We ran rev-vdW-DF2 on AlI3* dissociation to AlI2* + I* on the (110) face of Al-terminated Al3Ta carrying 8.6 CH3O per nm² (A = 1.4 nm²) (remark: this method missed its lab check on clean surfaces' barriers; the layer has a lower arrangement that the search missed; the surface itself rearranges; only an estimate, as no saddle converged; it binds differently on the clean surface) and found that its energy of the transition state less that on the clean surface, both relative to the gas is 2.59 eV. We ran RPBE//rev-vdW-DF2 on the splitting of adsorbed O2 into 2 adsorbed oxygen atoms on the iridium (111) surface carrying 1.9 cyclopentadienyl groups per square nanometer (A = 1.61 nm²) (remark: the layer has a lower arrangement that the search missed; the clean surface's cell may differ in width) and found that its energy of the transition state less that on the clean surface, both relative to the gas is -0.12 eV. When WOF4* + Si* → WOF3* + SiF* at the Si-terminated (112) facet of tetragonal WSi2 with 14.5 Si per nm² already preadsorbed (A = 1.24 nm²) is calculated with rev-vdW-DF2 (remark: this method missed its lab check on clean surfaces' barriers; the surface itself rearranges; the layer rearranges into a higher form than its reference, and a lower one may exist; the search may have missed a lower arrangement of the layer; the clean surface was searched harder than the layer; it binds differently on the clean surface), the energy of the transition state less that on the clean surface, both relative to the gas is 0.48 eV. When the reaction Rh(EtCp)(chd)* → Rh(cyclo[CH2CHCHCHCHCH])(EtCp)* + H* on Rh(111) precovered with 7.6 O per nm² (1.57 nm² cell, chd: 1,3-cyclohexadiene) is calculated with rev-vdW-DF2 (remark: this method missed its lab check on clean surfaces' barriers; the layer has a lower arrangement that the search missed; counts from the reactant's rearranged layer; the top may be too high, as its layer is in a higher form than the reactant's; the search may have missed a lower arrangement of the layer; it binds differently on the clean surface), the energy of the transition state less that on the clean surface, both relative to the gas is -0.22 eV.